Crystal; Space group; Case; Theory; Electron affinity [eV]; observed
(1 0 0) MgSiO₃ surface; C2/m, monoclinic; 15.5 Å film; DFT-PBEsol; 3.26; -
SiO2; Cc; (010) surface, 13.2 Å film; DFT-PBE; 4.93; SiO2 (amorphous): electron affinity 0.9 eV (298 K)
(112̄0) Al₃GaN₃P surface; P3m1, trigonal; 5.0 Å film; DFT-PBE; 4.00; -
(112̄0) ordered Si₀.₅Ge₀.₅ surface; P6̄m2, hexagonal; 11.7 Å film, hydrogen-capped; DFT (r2SCAN); 3.33; -